Computed values

crystal  space group  case  method  remark  result
Ir(PF3)* dissociation to Ir* + PF3* on the Si-terminated (011) surface of IrSi, axes ordered b < a < c, with a precoverage of 16.5 Si per nm²  -  A = 1.57 nm²  harmonic transition-state theory on rev-vdW-DF2  this method missed its lab check on clean surfaces' barriers; the surface itself rearranges; the layer rearranges into a higher form than its reference, and a lower one may exist; only an estimate, as no saddle converged  log10 of the forward rate constant in s⁻¹ (200 °C) 1.0; log10 of the forward rate constant in s⁻¹ (300 °C) 3.3; log10 of the forward rate constant in s⁻¹ (400 °C) 4.8
reaction Co(acac)3* + H* → Co(acac)2* + Hacac* on Co/Si-terminated CoSi(100) precovered with 10.2 H per nm²  -  1.56 nm² cell, Hacac: acetylacetone (enol), acac: acetylacetonate  harmonic transition-state theory on RPBE//rev-vdW-DF2  the barrier may be too low, as DFT didn't follow the whole path; DFT didn't follow the whole path; may be too fast, as any rise to the separated fragments isn't counted  log10 of the forward rate constant in s⁻¹ (200 °C, per site at unit coverages) -18.4; log10 of the forward rate constant in s⁻¹ (300 °C, per site at unit coverages) -13.4; log10 of the forward rate constant in s⁻¹ (400 °C, per site at unit coverages) -9.8
zincblende GaP  #216  gold dopant on a gallium site, charge +1, spin 3/2, about Td symmetry, nucleus: P with 4 Ga at 2.36 to 2.37 Å, 5.95 Å from the atom with the most spin, mean of 12 alike  HSE06 hybrid DFT  the ground state is unsure; the isotropic part lacks core polarization  principal ³¹P hyperfine value (smallest in size) 4.92 MHz; principal ³¹P hyperfine value (middle in size) 5.00 MHz; principal ³¹P hyperfine value (largest in size) 21.3 MHz
ZrSiO4  I41/amd  La on Zr's site next to N on O's site, charge 0, spin 1, about Cs symmetry, nucleus: Si with 3 O at 1.58 to 1.60 Å and 1 N at 1.79 Å, 1.79 Å from the atom with the most spin  r2SCAN on HSE06 geometries  the ground state is unsure  net spin on the atom (in its Voronoi cell) -0.005 electrons